DFT results

compound & system & functional & remark & core-level Si 2p3/2 binding energy (from the vacuum level of the adsorbate-free surface, calibrated to one measured line) [eV] & core-level Si 2p3/2 binding-energy shift (relative to the substrate's own line) [eV] & initial-state part of the Si 2p3/2 shift (relative to the substrate's own line) [eV] & final-state (screening) part of the Si 2p3/2 shift (relative to the substrate's own line) [eV] \\
\hline
Si(100)-(2×1) with one NH$_{2}$ and one H coadsorbed on each dimer in a non-alternating arrangement along the row & surface Si atom (bonded to 2 Si, and to O and Ru of the adsorbate; 2.4 Å below the adsorbate-free surface's top heavy atom) beside reacted RuO4 (split into ORu (on Si) and 3 × O (on Si)), coverage = 0.85/nm2 & r2SCAN ΔSCF on r2SCAN+rVV10 geometries & its lab check passed, but had no case like this; other products may be lower & 104.03 & 0.78 & 0.58 & 0.20 \\